Simulation summary

Compound	System	Method	Remark	Result
loss of one H atom from adsorbed AlH3 to the surface, forming AlH2* and H*, on Al-terminated Al3Ti(110)	-	rev-vdW-DF2	-	Al-H bond length in the transition state (breaking bond) 1.85 Å; magnitude of the imaginary vibrational wavenumber at the saddle point, slab kept rigid 119 cm⁻¹; transition-state net Bader charge of the adsorbate -0.94 e; ZPE difference between transition state and initial state -0.06 eV
loss of one H atom from adsorbed AlHF to the surface, forming AlF* and H*, on Al-terminated Al3Ta(110)	-	rev-vdW-DF2	the saddle has no imaginary mode on a rigid slab	Al-H bond length in the transition state (breaking bond) 2.45 Å; transition-state net Bader charge of the adsorbate -0.72 e; ZPE difference between transition state and initial state -0.05 eV
reaction Ti(N(CH3)2)2Cl* + AlH3Cl* → TiH(N(CH3)2)2Cl* + AlH2Cl* on Al-terminated γ-TiAl(110)	-	rev-vdW-DF2	-	Al-H bond length in the transition state (breaking bond) 2.44 Å; Ti-H bond length in the transition state (forming bond) 2.49 Å; magnitude of the imaginary vibrational wavenumber at the saddle point, slab kept rigid 481 cm⁻¹; transition-state net Bader charge of the adsorbate -2.45 e; ZPE difference between transition state and initial state -0.04 eV
reaction AlH2(acac)* → AlH(acac)* + H* on Ni(111)	acac: acetylacetonate	rev-vdW-DF2	-	Al-H bond length in the transition state (breaking bond) 2.17 Å; magnitude of the imaginary vibrational wavenumber at the saddle point, slab kept rigid 161 cm⁻¹; transition-state net Bader charge of the adsorbate 0.21 e; ZPE difference between transition state and initial state -0.02 eV